DFT results

crystal & symmetry & case & functional & electronic density of states near the Fermi level (within about 0.4 eV) [states/eV per atom] \\
\hline
Ti3NbO8 & C2/m & neutral O self-interstitial (O_i), 36 atoms per supercell & PBEsol & 0.314 \\